Al₂Ni₆Zr₃ [R3̄m, No. 166] by r2SCAN -> formation energy -0.5 eV per atom